Simulation summary

Within rVV10, the Alᵢ× defect in AlSbSe₄ in C2/m, no. 12 (36-atom cell, chemical potentials of the pure elements) (remark: doubtful: it relaxed to a cell whose proportions differ from the given one's by over 8%) is found to have a ΔEf of -2.19 eV.